Calculated properties

Q: What does HSE12 give for BaPt4In6 [I-42m]?
A: The calculated bandgap energy is 0.0 eV.

Task: estimate the DFT-r2SCAN result for tetragonal ZrPt<sub>7</sub>Ge<sub>2</sub> [#139].
Answer: calculated bandgap energy 0.0 eV